| compound | system | theory | remark | C 1s BE shift relative to C coordinated to 3 H and one N in tris(dimethylamino)silane (TDMAS) vapor [eV] |
|---|---|---|---|---|
| OH-terminated α-cristobalite SiO2(101) bearing 4.9 single Si–OH groups per square nanometer | C atom (in C2H8NSi; bonded to 3 H and N; one of 2 alike) of the adsorbed product of the step O-SiH(NMe2)2* → O-SiH2(NMe2)* + MeN=CH2 (earlier: SiH(NMe2)3 binds at O-H and loses NMe2 as HNMe2), coverage 0.61 per nm² | HSE06 ΔSCF on r2SCAN+rVV10 geometries | not checked against measurements; the product may have lower forms | 0.27 |